We ran r2SCAN on a Ga atom occupying an Al lattice site (GaAl) (12-fold site) in orthorhombic Al4CuPdY2 in Amm2, orthorhombic (1 out of 16) and found that its lattice constant a is 6.800 Å, its lattice constant b is 4.257 Å, its lattice constant c is 10.20 Å, its mean distance from the doped site to its 12 nearest neighbours is 2.974 Å and its change in volume per atom is -0.296 %.
We ran PBEsol on a (100)-oriented tetragonal Ga2Mn5Zn surface in I4/mmm, tetragonal (9.4 Å thin film) (remark: doubtful) and found that its work function is 4.55 eV.
When tetragonal AsO8VY2 in I-4, tetragonal is calculated with HSE06, the volume is 11.7 Å³ per atom.
We ran PBEsol on Ti6CoIn2 in P-62m and found that its density of states within about 0.4 eV of the Fermi level is 1.264 states/eV per atom.
We ran HSE12 on the (11-20) surface of Cd3HgS2Se2 in R3m (4.2 Å film) and found that its ionization potential is 6.47 eV.
We ran mBEEF on a neutral Ac interstitial (Ac_i) in trigonal AcHgIO6 in P312, trigonal (27-atom supercell, referenced to the pure elements) (remark: doubtful: it includes the strain energy of another functional's geometry) and found that its defect formation energy is -2.48 eV.
When chalcopyrite BCuSe2 is calculated with HSE06, the computed widest gap near the Fermi level is 2.386 eV and the computed gap between filled and empty levels is 2.386 eV.
When a (010)-oriented orthorhombic Sc2SeSi surface in Cmcm, orthorhombic (10.4 Å thin film) is calculated with r2SCAN+SOC, the surface energy is 0.31 J/m².